Calculated properties

When BeZn₃STe₃ in #160 is calculated with PBEsol, the lowest zone-center optical phonon frequency (negative if imaginary) is 36.44 cm⁻¹.
We ran SOGGA on TaNi₂In in #225 and found that its lowest zone-center optical phonon frequency (negative if imaginary) is 144.9 cm⁻¹.